compound, symmetry, case, functional, remark, result, experimental value
SrCaPtZn, F-43m, -, SG4, -, softest optical mode frequency at q = 0 (negative if unstable) 58.67 1/cm, -
2H-barium nickelate, "P63/mmc, no. 194", uniaxial [0001] strain of -1%, HISS+SOC, without LO-TO splitting, highest Γ-point phonon frequency 704 1/cm, -
ZrNbB4, Immm, -, GGA-PBEsol, -, formation enthalpy -0.94 eV atom⁻¹, -
LiTiIrSn, "F-43m, no. 216", -, GGA-PBEsol, -, εs 31.8, -
Sr2CoZnO2Se2, "P3m1, no. 156", uniaxial [11-20] strain of -0.5%, CHGNet 0.3.0+D3(BJ) (machine-learned potential), not the ground state, mean atomic volume 20.1 Å³/atom, -
RbSrCO3F, "P-6m2, no. 187", -, GGA-PBEsol, -, εs 7.7, -
MgY2Cu, "P4/mmm, no. 123", -, GGA-PBEsol, -, softest optical mode frequency at q = 0 (negative if unstable) 95.44 1/cm; c-axis resistivity due to electron-phonon scattering at 300 K 45.07 μΩ cm; EPC constant λ 0.469; electron MFP at 300 K 3.724 nm, -
LaBiO2S, "I4mm, no. 107", -, HSE, -, calculated lowest direct band-gap energy E_dir 2.795 eV, -
Pb3SnSe3S, Cm, -, r²SCAN, -, mean bond length at the S site for 6-fold coordination 2.999 Å; mean bond length at the Se site for 6-fold coordination 3.073 Å, -
KScO2, "P63/mmc, no. 194", -, HSE, -, calculated energy band gap 5.48 eV, -
SiGe, "P-6m2, no. 187", -0.5% isotropic strain within the (0001) plane, r²SCAN, -, unit-cell parameter a 3.886 Å; c lattice constant 6.461 Å; density 3.959 g/cm³; mean nearest-neighbor separation 2.375 Å; minimum distance from Ge to its nearest neighbors 2.388 Å; longest center-to-vertex distance in the Ge coordination polyhedron 2.464 Å, -
Ag8BC3, "Pm-3m, no. 221", -, r²SCAN, -, density 8.622 g/cm³; mean nearest-neighbor separation 2.412 Å; unit-cell parameter a 5.596 Å; mean bond length at the B site for 8-fold coordination 2.407 Å; mean bond length at the C site for 8-fold coordination 2.428 Å, -
TaPtCu4, F-43m, -, TM, -, mean atomic volume 12.7 Å³/atom, -
Mg2SeTe, P3m1, +2.25% shear strain between [0001] and [1-100], PBE0, -, calculated energy band gap 3.28 eV, -
V2S, "P4/nmm, no. 129", -, HSE06+D3(BJ), -, softest optical mode frequency at q = 0 (negative if unstable) -124.5 1/cm, -
Ta3Mn3Ir3Al2Tl, "Imm2, no. 44", -, r²SCAN, -, unit-cell parameter a 4.351 Å; b-axis lattice constant 13.06 Å; c lattice constant 6.187 Å; density 14.58 g/cm³; mean nearest-neighbor separation 2.609 Å; minimum distance from Al to its nearest neighbors 2.614 Å, -
Rb5AuI4, "I4/mmm, no. 139", -, HSE, -, calculated energy band gap 3.52 eV, -
rock-salt lead(II) selenide, -, shear strain of +5.4% between the [001] and [110] directions, mTASK, -, calculated lowest direct band-gap energy E_dir 1.410 eV, "unstrained PbSe (rocksalt, Fm-3m): smallest direct gap 0.29 eV (300 K, direct)"
ZnCdAl2Br8, "P1, no. 1", -, optB88-vdW, doubtful, directional harmonic mean hole mass ⟨1/mh*⟩⁻¹ 2.353 m_e, -
BeCd2ZnTe4, "R3m, no. 160", -, GGA-PBEsol, -, softest optical mode frequency at q = 0 (negative if unstable) 24.42 1/cm, -
Ga6P4AsSb, "P3m1, no. 156", -, GGA-PBEsol, doubtful, c-axis phonon thermal conductivity κph at T = 300 K 8.729 W m-1 K-1, -
SrRh2Ge2, I4/mmm, -, GGA-PBEsol, -, bulk resistivity at room temperature 15.1 μΩ cm, -
In5NP3As, "Imm2, no. 44", -, GFN1-xTB (tight binding), -, mean atomic volume 24.7 Å³/atom, -
L12 TiIr3, "Pm-3m, no. 221", at p = 10 GPa, vdW-DF2, -, softest optical mode frequency at q = 0 (negative if unstable) 118.7 1/cm, -
Ca2Si3O8, "C2/m, no. 12", -, GGA-PBEsol, -, formation enthalpy -2.95 eV atom⁻¹, -
ScAlN2, "P4/mmm, no. 123", at p = 3 GPa, HSE, -, mean atomic volume 9.9 Å³/atom, -
Sn3Ge5, P-4m2, "+1.5% biaxial strain in the (110) plane, other dimensions held", PET-MAD-S 1.6 (machine-learned potential), without LO-TO splitting, highest Γ-point phonon frequency 245 1/cm, -
SrAuCuGe2, I-4m2, "+2.25% biaxial strain in the (001) plane, other dimensions held", PET-OMat-S (machine-learned potential), -, strain energy Es 8.519 meV per atom; average in-plane stress (σxx + σyy)/2 (tensile > 0) 2.792 GPa, -
AcAg2BSe3S, "P1, no. 1", -, GGA-PBEsol, doubtful: the gap is so narrow that the bands may be crossed or inverted, calculated energy band gap 0.09 eV, -
Pb5S2Se3, "R-3m, no. 166", -, HSE, -, calculated energy band gap 0.78 eV, -
Pb3Sn3S4Se2, "P3m1, no. 156", uniaxial [0001] strain of -1%, LDA, -, "strain energy Es 0.426 meV per atom; σ (uniaxial, tension positive) -0.536 GPa", -
Hf2CrN, "Immm, no. 71", -, PET-OMat-S (machine-learned potential), -, softest optical mode frequency at q = 0 (negative if unstable) 111.0 1/cm, -